| compound | system | theory | remark | O 1s binding energy relative to the average for oxygen in the defect-free film [eV] |
|---|---|---|---|---|
| amorphous oxide with a metal composition of In:Ga:Zn = 1:3:6 | O atom (of a hydroxyl; neighbours Zn at 1.94 Å (which has 5 O), In at 2.19 Å (4 O), Ga at 2.32 Å (5 O); H at 0.988 Å; 0.99 Å from the defect) at interstitial H (charge -1; as a hydroxyl; nearest metals Zn at 2.4 Å, Zn at 2.4 Å, Ga at 2.6 Å, In at 2.7 Å and Ga at 3.0 Å) | LAK ΔSCF on r2SCAN geometries | a learned potential made the glass; metals trap two of the electrons, and in HSE06 such forms are almost never as stable as charge +1; includes a lasting rearrangement of the glass; without the cell's charged background, about 0.2 eV higher per unit of positive charge | 0.45 |